Computed values

Formula & System & Theory & Remark & Bond length averaged over the stretching bonds [Å] \\
\hline
α-cristobalite SiO2(101) with 4.9 single silanols per nm² & band of the symmetric O-H stretch of hydrogen-bonded OH2 bonded to La (one mode per cell) at the reacting site before the step La-O-H* + HfCl4 → La-O-HfCl3* + HCl (earlier: LaCp3 binds at O-H and loses Cp as CpH, then H2O replaces the grafted group's Cp with OH, releasing CpH (twice)), 1.6 nm² cell & DFT (PBEsol) & other bonds also changed, which the equation doesn't show & 0.987 \\